When ordered Ge1.5Si1.5N4 (P-6, no. 174) is calculated with GGA-PBE, the calculated largest energy gap near the Fermi level is 3.283 eV and the calculated energy gap between occupied and unoccupied states is 3.283 eV.
We ran GGA-PBEsol on ordered Sc2Mg0.5Zn0.5O4 (F-43m, no. 216) and found that its average volume per atom is 11.8 Å3/atom.